At the r²SCAN+rVV10 level, β-Ti3Au shows a formation energy per atom of -0.39 eV/atom.
At the HSE06 level, NaPdF3 (Pnma) shows an average volume per atom of 13.4 Å3/atom.
According to r²SCAN, LaY3Sc4O12 (Pm) has an average volume per atom of 12.5 Å3/atom.
According to r²SCAN+rVV10, SrZnSe2 (101) (Pmn21) has a γ_surf of 0.56 J m⁻².
At the r²SCAN+U level, Li3Ti2V3O10 (P-1) shows a crystallographic density Dx of 3.89 g/cc and a signed distance to the hull of all other phases (positive above) of 50 meV atom⁻¹.
At the r²SCAN level, the (001) surface of Mn3Co4Ga (I4/mmm) shows a γ_surf of 1.98 J m⁻².
According to r²SCAN, the (001) surface of Ti3Mn (Immm) (no spin) has a γ_surf of 2.45 J m⁻².
According to r²SCAN, ZrRh2Au (Fm-3m) has a formation energy per atom of -0.56 eV/atom.
At the Boltzmann equation in r²SCAN level, Ca2BiScO6 (P21/c) shows a wave-like tunneling fraction of the lattice thermal conductivity at 300 K calculated with r2SCAN of 12.5 %, a highest-to-lowest directional ratio of lattice thermal conductivity κl at 300 K obtained by solving the BTE with r2SCAN force constants of 1.18, a lattice thermal conductivity along the least conductive direction at 300 K (BTE, r2SCAN) of 3.89 W/m-K, a r2SCAN average phonon linewidth-to-frequency ratio at 300 K of 2.6 % and an average κL at 300 K (BTE, r2SCAN) of 4.13 W/m-K.
At the r²SCAN level, Li2CoGa8 (113) (P4/mmm) (spin-unpolarized) shows a work function of 4.26 eV.
According to HSE06, spinel ZnFe2O4 (Fd-3m) has a thermal-conductivity-weighted median phonon mean free path at 300 K from HSE06 BTE calculations of 144.7 nm and a fractional four-phonon scattering rate Γ4/Γ_tot of heat-carrying phonons at 300 K from the HSE06 Boltzmann transport equation (BTE) of 6.6 %.
At the r²SCAN level, Ta4GaSi (P4/mcc) shows a formation energy per atom of -0.47 eV/atom.
According to r²SCAN+rVV10, In2F3 (P21/c) has an average volume per atom of 18.8 Å3/atom.
At the r²SCAN level, Y2ReC2 (Pnma) shows a spin polarization P of the electric current (P < 0 for minority spin) of 0.00 %, a smallest principal value of the plasma frequency tensor of 2.21 eV, a free-carrier plasma frequency along the direction where it is highest of 2.88 eV, a ρ × λ of 26.6 10⁻¹⁶ Ω m², a ρλ figure of merit along the optimum axis of 20.7 10⁻¹⁶ Ω m² and a resistivity–mean free path product along the least favorable axis of 34.4 10⁻¹⁶ Ω m².
At the HSE06 level, Rb2SbF5 (Cmcm) shows a theoretical energy gap of 6.04 eV.
According to Boltzmann equation in r²SCAN+rVV10, with Mg's mass set to 40.1, MgZn2P2 (P-3m1) (temperature: 300, mass of: Mg, mass: 40.1) has a relative coherence contribution to the lattice thermal conductivity at 300 K (BTE, r2SCAN, one element's mass changed) of 6.00 %, a four-phonon scattering fraction for heat-carrying modes at 300 K from the Boltzmann transport equation with r2SCAN and an altered atomic mass for one element of 12.0 %, a phonon MFP at 50% κL accumulation at 300 K from the r2SCAN BTE with the atomic mass of one element modified of 19.5 nm, a κph,a (300 K, r2SCAN BTE, modified mass for one atomic species) of 4.20 W/m-K, a κl,b (300 K, BTE, r2SCAN, mass substitution on one element) of 4.20 W/m-K and a κph ∥ c (300 K, phonon BTE, DFT-r2SCAN, modified mass for one element) of 2.97 W/m-K.